First-principles data

formula & system & method & remark & rms width of the whole ESR spectrum from In, Ga and H hyperfine coupling [mT] & overall ESR hyperfine broadening from In, Ga and H nuclei (standard deviation σ, single dominant nucleus excluded) [mT] & effective fraction of the ~170-atom cell over which the spin is delocalised (participation ratio) \\
\hline
amorphous InGaZnO4 with a low mass density of 5.24 g cm⁻³ & O vacancy holding one H (charge 0; as H on metal; the missing O was bonded to 2 Ga and 1 Zn; nearest metals Ga at 1.7 Å, Ga at 1.8 Å, Zn at 3.1 Å, Zn at 3.4 Å and In at 3.8 Å) & HSE06 on r2SCAN geometries & not checked against measurements; a learned potential made the glass; this form is never the stable one in HSE06 & 125.7 & 77.4 & 0.035 \\